Simulation summary

formula, symmetry, case, functional, remark, highest Γ-point phonon frequency [1/cm]
Au8In2Bi, P-1, -, MACE-MPA-0 (machine-learned potential), doubtful; without LO-TO splitting, 130
zinc-blende SiSn, -, -0.75% (111) biaxial strain, PET-OMat-S (machine-learned potential), without LO-TO splitting, 342
La4AsSe2S, Fmmm, -, SevenNet-l3i5 (machine-learned potential), without LO-TO splitting, 225
Ag5CuO2Te, P4/mmm, -, DFT-PBEsol, without LO-TO splitting, 641
Zr2Cr2CN3, Imm2, -, SevenNet-l3i5 (machine-learned potential), without LO-TO splitting, 684
Co-In-Ni compound Co4InNi, P-6m2, -, PET-OMat-S (machine-learned potential), without LO-TO splitting, 288
Pb5SO8, P21/c, "+2% biaxial strain in the (001) plane, other dimensions held", DFT-PBEsol, without LO-TO splitting, 1055
Co5Ge2Si3, P2/m, -, MACE-MPA-0 (machine-learned potential), without LO-TO splitting, 394
CaMg2Hf9O3, P-3m1, -, MACE-MPA-0 (machine-learned potential), without LO-TO splitting, 405
Zn2Hg3Te5 (zinc mercury telluride), I-4m2, -, PET-OMat-S+D3(BJ) (machine-learned potential), without LO-TO splitting, 182
W-Mn compound W5Mn3, I4/mmm, -, DFT-PBEsol, doubtful; without LO-TO splitting, 244
Ti2CrIr2NiIn2, P-4m2, -, PET-OMat-S (machine-learned potential), without LO-TO splitting, 245